Simulation summary

[r2SCAN] Mo2Zn9Ga3 (P-3m1): shear elastic modulus = 59 GPa, Young's modulus = 152 GPa
[r2SCAN] monoclinic Pd₄₈GaP₁₅ (Cm, #8): shear elastic modulus = 32 GPa, Young's modulus = 90 GPa
[r2SCAN] rhombohedral Pb₄Bi (R3̄m, #166): shear elastic modulus = 7 GPa, Young's modulus = 19 GPa
[r2SCAN+rVV10] tetragonal Cd₂SnSiP₄ (I4̄, #82): shear elastic modulus = 36 GPa, Young's modulus = 92 GPa
[r2SCAN+rVV10] tetragonal TmNb₂Al₄ (I4/mmm, #139): shear elastic modulus = 84 GPa, Young's modulus = 205 GPa
[r2SCAN] orthorhombic Ga₂HfO₅ (Cmcm, #63): shear elastic modulus = 68 GPa, Young's modulus = 179 GPa
[r2SCAN+rVV10] monoclinic ZrCl₃ (zirconium trichloride) (C2/m, #12): shear elastic modulus = 11 GPa, Young's modulus = 28 GPa
[r2SCAN] hexagonal Sc₂AgSe (P6₃/mmc, #194): shear elastic modulus = 32 GPa, Young's modulus = 84 GPa
[r2SCAN+U] trigonal Zn₂V₃O₈ (P31c, #159): shear elastic modulus = 58 GPa, Young's modulus = 155 GPa
[r2SCAN] Mn3Pd (P-4m2): shear elastic modulus = 47 GPa, Young's modulus = 124 GPa
[r2SCAN] hexagonal NdPt₃Ga₂ (P6/mmm, #191): shear elastic modulus = 78 GPa, Young's modulus = 203 GPa
[r2SCAN+U] monoclinic Ba₇SnW₁₆O₄₈ (Cm, #8): shear elastic modulus = 31 GPa, Young's modulus = 82 GPa
[r2SCAN+rVV10] rhombohedral Ti₅Sn₂N₃ (R3̄m, #166): shear elastic modulus = 93 GPa, Young's modulus = 236 GPa
[r2SCAN] L21 Co₂MnGa: shear elastic modulus = 103 GPa, Young's modulus = 261 GPa
[r2SCAN+rVV10] tetragonal BaIrGa₃ (I4mm, #107): shear elastic modulus = 27 GPa, Young's modulus = 73 GPa
[r2SCAN] tetragonal CaYCu₄Si₄ (P4/mmm, #123): shear elastic modulus = 71 GPa, Young's modulus = 176 GPa